First-principles data

DFT (PBE) run on Sc3Ga3WO12 (No. 146), on the lattice of In3Ga3WO12 finished: mean nearest-neighbour (NN) spacing = 1.957 Å, mean distance d_avg of the 7 nearest atoms from the Sc site = 2.251 Å
DFT (PBE) run on Fe6PtNi5 (No. 123), +0.8% uniaxial strain along [110] finished: a-axis length = 2.578 Å, cell length c = 21.41 Å, crystal density = 9.612 g/cc, mean nearest-neighbour (NN) spacing = 2.520 Å, shortest Ni–neighbor distance in the first coordination shell = 2.514 Å, maximum first-shell Ni–neighbour separation r_max = 2.578 Å